Q: What does r2SCAN meta-GGA give for SrNiAl2Si in I4mm?
A: The E_form is -0.48 eV atom⁻¹.

Q: What does r²SCAN+U give for NiMnPo2O6 in R3?
A: The E_form is -1.32 eV atom⁻¹.

Q: What does r²SCAN+rVV10 give for Nb5Te4 in I4/m?
A: The hyperbolic window width ΔE is 0.00 eV, the CIELAB chroma C*ab is 5, the L* is 75, the CIE a* is 0.00, the b* is 5 and the smallest eigenvalue of the plasma frequency tensor is 2.53 eV.

Task: estimate the r²SCAN+rVV10 with independent particles and HSE06's gap, at 589 nm result for orthorhombic antimony selenobromide in #62.
Answer: birefringence at 589 nm (if below the direct band gap) 0.536 and n at 589 nm (for ħω < direct Eg) 3.46

Task: estimate the PBEsol, quasi-harmonic to first order result for CeOs4P12 in Im-3.
Answer: αL (directional mean, 300 K, PBEsol) 5.7 ppm/K, average linear thermal expansion coefficient from 300 to 1000 K calculated with PBEsol 6.6 ppm/K, Grüneisen γ (PBEsol, 300 K) 1.42 and PBEsol thermal pressure coefficient at room temperature 3.24 MPa/K

Task: estimate the r²SCAN+rVV10 result for hexagonal bismuth phosphate.
Answer: pressure derivative of the average refractive index (dn/dP) 5.35 10⁻³ per GPa, stress-optical constant C_max 3.8 per TPa, largest longitudinal-mode acousto-optic figure of merit 1.47 10⁻¹⁵ s³/kg and largest Brillouin scattering figure of merit n⁷p²/ρv 87.6 10⁻⁹ m² s/kg

Task: estimate the r²SCAN+rVV10, from the Fermi surface result for hexagonal KScI3 in #194.
Answer: ⟨ωp⟩ 1.80 eV

Q: What does r²SCAN+rVV10 give for α-TiNBr in Pmmn?
A: The static dielectric constant κ is 37.0.

Q: What does r²SCAN+rVV10, averaged at 300 K give for monoclinic CuTe2I in #14?
A: The average effective mass of holes is 1.49 m_e.

Q: What does r²SCAN+rVV10 give for beta-mercuric iodate?
A: The lowest Γ-point optical vibrational wavenumber is 12 cm⁻¹ and the highest zone-centre vibrational frequency including the LO shift is 819 cm⁻¹.

Task: estimate the r2SCAN meta-GGA result for trigonal AcAlSi2 in #164.
Answer: E_form -0.49 eV atom⁻¹

Task: estimate the r²SCAN+rVV10 result for rhombohedral NaSmSe2 in #160.
Answer: cell volume per atom 27.0 Å³ per atom